{"formula": "hydroxylated α-quartz SiO2(0001) (9.7 geminal silanols/nm²)", "case": "ordered monolayer of the silanetriol C12H25F3O3Si (O-H* + R-Si(OH)3 → O-Si(OH)2R* + H2O, R = 12,12,12-trifluorododecyl)", "xc": "optB88-vdW on rev-vdW-DF2 geometries", "remark": "this kind of calculation missed its lab check; the silanes aren't cross-linked; at one density or more, includes a rearrangement of the surface", "grafting density that minimizes the energy per molecule (candidates 3.25 and 4.87) [molecules/nm²]": 3.25}
{"formula": "otherwise adsorbate-free GaP(001) in the 2×4 mixed-dimer structure", "case": "reaction H2(g) + CH3* → H* + CH4(g) (exchange with a surface group; the molecule's H atom bonds to the surface group's C atom, and the rest of the molecule stays on the surface) at a surface Ga atom, a neighbouring P bears H, 2.36 nm² cell", "xc": "rev-vdW-DF2//r2SCAN+rVV10", "remark": "not checked against measurements", "ΔE_ads before reaction (negative if bound) [eV]": -0.05, "overall reaction energy, from separated reactants to separated products [eV]": -0.35, "energy change from separated reactants to products still adsorbed on the surface [eV]": -0.46, "desorption energy E_des (gaseous product) [eV]": 0.11}
{"formula": "gaseous LaCl", "case": "name: lanthanum monochloride", "xc": "PBE0-D3(BJ)//ωB97X-D3(BJ)", "remark": "a ground state's spin is unsure; not a one-electron transition, so may not be a spectrum's first strong band", "first vertical ionization energy [eV]": 5.70}
{"formula": "wet-etch reaction in which aqueous HF2⁻ cleaves the P-O bond of PO(OH)2-OPO(OH)2 (a molecular model of phosphosilicate glass)", "case": "3 further explicit waters, etchant at 1 mol/L, associative path", "xc": "PBE0-D3(BJ)/SMD//B3LYP-D4", "remark": "this method missed its lab check", "Δ‡G at 25 °C (greatest increase from the reactants or any preceding local minimum) [kJ mol⁻¹]": 94.5, "log10 of the Eyring rate constant per bond (s⁻¹) at 25 °C and 1 M etchant": -3.8}
{"formula": "a-InGaZnO4 slab with 6.9 surface OH per nm²", "case": "reaction O-[C3H9Si]* + HfCl4 → O-HfCl3* + [C3H9Si]Cl at a full inhibitor layer of (dimethylamino)trimethylsilane (bound by SiMe3(NMe2) + H* → SiC3H9* + C2H7N; 3.4 per nm²), less one molecule per cell,, 1.16 nm² cell, gas at 10 Pa", "xc": "transition-state theory on HSE06-D3(BJ)//r2SCAN+rVV10", "remark": "not checked against measurements; includes a rearrangement of the surface; one patch of a glass that a learned potential made; the slab has a lower form; with estimated vibrations", "lg(r_net / s⁻¹) per site, competing pathways excluded, T = 150 °C": -7.9, "lg(r_net / s⁻¹) per site, competing pathways excluded, T = 250 °C": -6.5, "lg(r_net / s⁻¹) per site, competing pathways excluded, T = 350 °C": -5.6}
{"formula": "the gas-phase reaction In(CH2SiMe3)Cl2 → InCl2 + CH2SiMe3", "xc": "a collision-limit estimate on ωB97M-V//PBE0-D3(BJ)", "remark": "not checked against measurements", "common logarithm of an upper bound on the high-pressure-limit rate constant in s⁻¹ at 200 °C": -10.3, "common logarithm of an upper bound on the high-pressure-limit rate constant in s⁻¹ at 300 °C": -5.0, "common logarithm of an upper bound on the high-pressure-limit rate constant in s⁻¹ at 400 °C": -1.3}
{"formula": "gaseous IrF3Cl", "case": "name: chlorotrifluoroiridium", "xc": "ωB97M-V//ωB97X-D3(BJ)", "spin multiplicity of the lowest electronic state": 4}
{"formula": "gaseous SiOF2", "case": "name: difluorooxosilicon", "xc": "binary-encounter-Bethe (BEB) theory on Hartree-Fock orbitals with an ωB97M-V threshold", "remark": "not checked against measurements", "total cross section for ionization by electron impact at 15 eV [Å²]": 0.353, "total cross section for ionization by electron impact at 20 eV [Å²]": 1.07, "total cross section for ionization by electron impact at 30 eV [Å²]": 2.75, "total cross section for ionization by electron impact at 50 eV [Å²]": 4.59, "total cross section for ionization by electron impact at 70 eV [Å²]": 5.33, "total cross section for ionization by electron impact at 100 eV [Å²]": 5.62}
{"formula": "yttrium aluminum garnet (Y3Al5O12)", "case": "Ti on the Al site, on the 16a site with 6 O neighbours at a mean 1.92 Å", "xc": "DD-RSH-CAM", "remark": "this method missed its lab check on levels", "zero-phonon line energy E_ZPL for capture of a hole by the defect with charge 0 [eV]": 4.97, "relaxation energy for hole capture in charge state 0 [eV]": 1.26, "average phonon energy for hole capture in charge state 0 [meV]": 82, "lower bound on the electron–phonon coupling strength (Huang–Rhys S) for hole capture at defect charge 0": 15.3, "crossing-point barrier for nonradiative multiphonon hole capture by the center in charge state 0 [eV]": 2.73, "luminescence band maximum for radiative capture of a hole by the defect with charge 0 [eV]": 3.71}
{"formula": "gaseous CoCp(OH2)", "case": "name: aqua(cyclopentadienyl)cobalt", "xc": "ωB97X-D3(BJ)", "minimum center–ligand bond length r(Co–C) [Å]": 2.118, "longest Co(center)–C(ligand) distance [Å]": 2.167, "cobalt–oxygen distance [Å]": 2.076, "Cp–Co–O bond angle [deg]": 157}
{"formula": "oxygen vacancy in amorphous In–Zn–O (In:Zn = 2:1)", "case": "168-atom sample no. 2", "xc": "DD-PBE0 + transition-state theory with r2SCAN prefactors", "remark": "a learned potential made the glass; not checked against measurements", "activation energy for defect diffusion (charge +2, 100–400 °C) [eV]": 1.02, "log10 of the pre-exponential factor of the diffusion coefficient in cm²/s, q = +2, from 100 to 400 °C": -1.3}
{"formula": "gaseous InH2Ph⁻", "case": "doublet, anion of: dihydrido(phenyl)indium", "xc": "ωB97X-D3(BJ)", "vibrational zero-point energy [eV]": 2.729}
{"formula": "4H-SiC", "sg": "P63mc, No. 186", "case": "O–vacancy complex (O_C–V_C), 4H polytype, charge +1, spin 1/2, on the hexagonal site of C and the quasi-cubic site of C, about Cs symmetry, nucleus: C with 4 Si at 1.87 to 2.03 Å, 3.42 Å from the atom with the most spin, mean of 2 alike", "xc": "r2SCAN on HSE06 geometries", "local spin population from Voronoi analysis [electrons]": 0.053}
{"formula": "rutile GeO2", "case": "Si–vacancy complex (Si_Ge–V_O), charge 0, atom: Ge with 5 O at 1.90 to 1.95 Å, 1.7 Å from the defect", "xc": "HSE06 ΔSCF on r2SCAN geometries", "remark": "such values missed their lab check", "Ge 2p core-level binding energy shift from the defect-free crystal [eV]": -0.89}
{"formula": "splitting of CH2C(C)CH* into co-products CH2CC* and CH* on the (0001) face of ruthenium", "xc": "rev-vdW-DF2", "TS bond distance of the cleaving C–C bond [Å]": 1.87, "abs(ν_imag) at the TS, rigid slab [1/cm]": 438, "net Bader charge on the adsorbate in the activated complex [e]": -0.93, "ΔE_ZPE‡ for the forward reaction [eV]": -0.08}
{"formula": "MoS2 (2H, freestanding monolayer, 2% biaxial tension) with Nb in place of one Mo atom", "xc": "hybrid DFT (HSE06)", "remark": "a lower bound, as the guest's own compounds aren't counted; not checked against measurements", "formation energy of the neutral defect, Mo-rich, relative to body-centred cubic Nb [eV]": -0.64, "formation energy of the neutral defect, S-rich, relative to body-centred cubic Nb [eV]": -3.52}
{"formula": "SrTiO3 (perovskite, 4 f.u. cell, 3 Ba in place of Sr)", "case": "lowest arrangement found, (111) film at +2% biaxial strain, space group Pm, pseudocubic axes a ≤ b ≤ c", "xc": "DFT-LDA", "remark": "the same calculation in r2SCAN+rVV10 missed its lab check; for one orientation of the dopants; the cell is polar, so this may be a frozen ferroelectric's response; r2SCAN+rVV10 missed a lab check of how strain shifts anatase's soft mode; omits the quantum motion that keeps real SrTiO3 non-polar", "frequency of the a-polarised soft phonon [1/cm]": 155, "frequency of the soft mode polarized along b [1/cm]": 81, "soft-mode frequency along the c axis [1/cm]": 81, "fraction of the a-axis ionic permittivity due to the soft mode": 0.15, "soft-mode share of the b-axis lattice permittivity": 0.12, "soft-mode fraction of the ionic dielectric constant along c": 0.12}
{"formula": "CuAu-ordered Ga0.5Al0.5As", "case": "Sn on the Ga site, an ordered alloy", "xc": "DD-RSH-CAM", "remark": "a lower state may be missing; a further charge may be stable; this method missed its lab check", "max. stable charge state q [e]": 1}
{"formula": "orthorhombic HfO2", "sg": "Pca21, No. 29", "case": "Ti on the Hf site, in its lowest form at each charge", "xc": "hybrid DFT (HSE06)", "remark": "not checked against measurements", "relaxation volume in charge state -2 with the Fermi level at the valence band maximum [Å^3]": 4.1, "relaxation volume at charge -2, Fermi level at the bottom of the conduction band [Å^3]": 1.3}
{"formula": "SrTiO3 perovskite", "case": "(001) film clamped to the lattice of BaSnO3, space group Ima2", "xc": "DFT (PBEsol)", "remark": "not checked against measurements", "min. optical phonon freq. at Γ (20 atoms/cell, no NAC) [1/cm]": 58, "highest long-wavelength optical phonon frequency (20-atom cell, no longitudinal-transverse splitting) [1/cm]": 795}
{"formula": "gaseous FeI2(CO)3", "case": "name: tricarbonyldiiodoiron", "xc": "PBE0-D3(BJ)//ωB97X-D3(BJ)", "remark": "not checked against measurements; a ground state's spin is unsure", "first vertical ionization energy [eV]": 8.21, "AEA [eV]": 3.32}
{"formula": "gas-phase silylation Pt(MeCp)(CH3)3 + SiH4 → Pt(MeCp)(SiH3)(CH3)2 + CH4", "xc": "r2SCAN-D4 on a saddle from the learned potential OrbMol-v2", "remark": "not checked against measurements; DFT didn't confirm this saddle", "singlet TS electronic energy with respect to the isolated reactants [kJ mol⁻¹]": 109.1}
{"formula": "GaN", "sg": "P63mc, No. 186", "case": "ordered alloy with In substituting for 1 of 2 Ga atoms, wurtzite structure, neutral GaInN2 cell of symmetry P3m1, In fills whole (0001) planes, in shear on (10-10) along [-12-10], other stresses relaxed", "xc": "DFT (r2SCAN)", "true (Cauchy) shear stress when sheared by 21% [GPa]": 11.8, "true (Cauchy) shear stress when sheared by 24.5% [GPa]": 12.3, "true (Cauchy) shear stress when sheared by 28% [GPa]": 12.3, "true (Cauchy) shear stress when sheared by 31.5% [GPa]": 11.2}
{"formula": "polar Pca2₁ Hf0.5Zr0.5O2 containing Al on 6.25% of cation sites together with compensating O-site vacancies on 1.56% of O sites", "case": "clamped to the polar phase's (001) plane at +3% biaxial strain, in its own lowest orientation, one quasi-random Hf15Zr15Al2O63 cell", "xc": "DFT (PBEsol)", "remark": "not checked against measurements", "energy difference with respect to the film in the monoclinic phase [meV per formula unit]": 85.5}